DFT results

Ga dangling bond with N_3 back-bonding and an added H, near the Si3N4/Al0.25Ga0.75N interface on the polar faces, depth 0.6 Å in Al0.25Ga0.75N from interface 1 between metal-polar (0001) Al0.25Ga0.75N and Si3N4 by DFT (r2SCAN) (remark: one site in one model; this method missed its lab check) => Ga-H bond distance, charge state 0 1.605 Å, harmonic Ga-H stretch wavenumber, charge state 0 1693 cm-1, anharmonic Ga-H stretch LVM frequency, charge state 0 1630 cm-1, harmonic ω(Ga-D) at charge state 0 1206 cm-1, anharmonic Ga-D stretch wavenumber at charge state 0 1174 cm-1
V_O–H complex near the Al2O3/Al0.25Ga0.75N(0001) interface, interface 1 between Al0.25Ga0.75N (Ga face, (0001)) and amorphous Al2O3, 0.8 Å into the Al2O3 by DFT (r2SCAN) (remark: one site in one model; this method missed its lab check) => Ga-H bond distance, charge state +1 1.662 Å, harmonic Ga-H stretch wavenumber, charge state +1 1615 cm-1, anharmonic Ga-H stretch LVM frequency, charge state +1 1606 cm-1, harmonic ω(Ga-D) at charge state +1 1151 cm-1, anharmonic Ga-D stretch wavenumber at charge state +1 1146 cm-1